Simulation summary

Mn2NbV3O12 (C2/m, no. 12) | r2SCAN+U | effective mass of holes at 5° to the ab-plane normal 0.84 m₀ | hole effective mass mh* at 5° from [100] 1.3 m₀ | hole mass along the b-axis 7.7 m₀
K2YNpTe4 (P2/m, no. 10) | r2SCAN+rVV10 | n(K 3p) per atom summed over filled states 6.0 | occupied K 3p band centre relative to the VBM -14.15 eV | n(Y 4d) per atom summed over filled states 1.8 | n(Np 6d) per atom summed over filled states 2.0 | n(Np 5f) per atom summed over filled states 4.2 | occupied Np 5f band centre relative to the VBM -0.46 eV
La6RhPt5 (C2/m) | DFT-r2SCAN | resistivity–mean free path product along the worst axis 18.1 ×10⁻¹⁶ Ω m²
Cu7Zn (Fm-3m, no. 225) | DFT-r2SCAN | imaginary part of the dielectric constant due to interband transitions at 0.5 eV 53 | imaginary part of the dielectric constant due to interband transitions at 0.75 eV 14 | imaginary part of the dielectric constant due to interband transitions at 1 eV 6.1 | imaginary part of the dielectric constant due to interband transitions at 1.25 eV 3.6 | imaginary part of the dielectric constant due to interband transitions at 1.5 eV 2.3 | imaginary part of the dielectric constant due to interband transitions at 2 eV 5.7
cesium strontium iodide (CsSrI3) (Cmcm, no. 63) | r2SCAN+rVV10 | energy offset between the first and second valence bands 0.00 eV
Ca2NiPt3Ga4 (P-4m2, no. 115) | DFT-r2SCAN | net magnetization 0.0 μ_B/atom
Sr2CaGa4 (Immm) | DFT-r2SCAN | n(Ga 4s) per atom summed over filled states 1.2 | barycentre of the filled part of the Ga 4s band referenced to the Fermi energy -6.16 eV | n(Ga 4p) per atom summed over filled states 2.7 | barycentre of the filled part of the Ga 4p band referenced to the Fermi energy -1.85 eV
LaAl5 (P6/mmm, no. 191) | DFT-r2SCAN | heat of formation -0.3 eV per atom